DFT results

crystal  case  method  remark  shortest O-Ti bond distance [angstrom]  d_max(O–Ti) [angstrom]  O–Hf(ads) bond length [angstrom]
surface-hydroxylated anatase TiO2(001) (4.7 OH_t/nm²)  surface O atom (bonded to 2 Ti, and to Hf of the adsorbate; 1.1 Å below the adsorbate-free surface's top heavy atom) beside intact adsorbed HfCl4, coverage 0.78 per nm²  r2SCAN+rVV10  the real surface's full reconstruction is left out  1.89  2.12  2.10